DFT results

Crystal  Symmetry  System  Functional  Remark  Result
Cs1 Pr1 Te2  P63/mmc, hexagonal  -  DFT (PBE)  -  mass density 5.12 g/cm^3; energy relative to competing phases -79 meV per atom
Bi2CdSe4  C2/m  -  r2SCAN+rVV10  -  formation energy from the elements -0.52 eV per atom
Al1 Ni1 Pd8  Cmmm, orthorhombic  -  DFT (PBE)  -  largest atom-resolved magnetic moment 0.69 Bohr magnetons; saturation magnetization 0.12 T; abs((N_↑ − N_↓)/(N_↑ + N_↓)) at E_F 30 %; E(lowest non-FM order) − E(FM) 4 meV per magnetic atom
Ni1 Pd1  R-3m, rhombohedral  pair: Ni Pd  a learned potential  -  minimum energy cost of exchanging two atoms (MLIP) -0.12 eV; relative energy of the lowest alternative ordering in a small cell (MLIP) -38 meV per atom
Ga7 Li3  R-3m, rhombohedral  -  r2SCAN meta-GGA  -  formation energy from the elements -0.24 eV per atom
F1 O3 V2  Pc, monoclinic  -  r2SCAN+U  -  calculated minimum direct band gap 0.37 eV
Cu4 Ho3 Ir2 Si6  I4/mmm, tetragonal  -  r2SCAN meta-GGA  4f moments left out  total magnetic moment per atom 0.00 μB/atom
Co4 Nb1 Sc1  F-43m, cubic  -  DFT-LDA  -  atomic volume 12.1 Å^3/atom
I2 Si1  P-1, triclinic  -  rev-vdW-DF2  -  atomic volume 37.4 Å^3/atom
P2 Pd2 Sr1  I4/mmm, tetragonal  -  r2SCAN meta-GGA  -  formation energy from the elements -0.91 eV per atom
Sr(ClO4)2  P-1  -  r2SCAN meta-GGA  -  calculated minimum direct band gap 6.38 eV
B2 Ca1 Mn1 O6  R-3, rhombohedral  -  r2SCAN+U  -  total magnetic moment per atom 0.00 μB/atom